According to r²SCAN on r²SCAN+rVV10 geometries, a Cl atom (bonded to Si, and to Ru of the surface) of intact adsorbed SiMe3Cl on bare RuAl(110) surface (surface concentration Γ = 1.00 nm⁻²) (remark: at best metastable, as a reacted form is lower) has a Bader charge of Cl (ground state) of -0.75 e, a Bader charge of Cl (with the core hole, counting its charge) of -0.13 e and an adsorbate's gain of Bader electrons with the core hole (which overstates the charge transfer) of 0.36. At the r²SCAN on r²SCAN+rVV10 geometries level, a Cl atom (in AlCl2; bonded to Al) of reacted AlMeCl2 (split into AlCl2 (on Ir and O) and CH3 (on O)) on Ir(111), with a quarter layer of O in fcc hollows (2×2) (coverage 0.98 per nm²) (remark: other products may be lower) shows a Bader charge of Cl (ground state) of -0.80 e, a Bader charge of Cl (with the core hole, counting its charge) of -0.01 e and an adsorbate's gain of Bader electrons with the core hole (which overstates the charge transfer) of 0.43. At the r²SCAN level, Cl bound to the Ta vacancy in C1 Ta1 in Fm-3m (Cl environment: 5 Ta + 9 C, off-lattice host C) shows a Bader charge of Cl of -0.79 e and a Bader volume of Cl of 15.7 Å³. At the r²SCAN on r²SCAN+rVV10 geometries level, a Cl atom (in ClMoO2; bonded to Mo, and to Ti of the surface) of the adsorbed product of the step MoO2Cl2 → MoO2Cl* + Cl* on pristine rutile TiO2(110) (surface concentration Γ = 0.87 nm⁻²) (remark: the product may have lower forms) shows a Bader charge of Cl (ground state) of -0.56 e, a Bader charge of Cl (with the core hole, counting its charge) of 0.07 e and an adsorbate's gain of Bader electrons with the core hole (which overstates the charge transfer) of 0.31.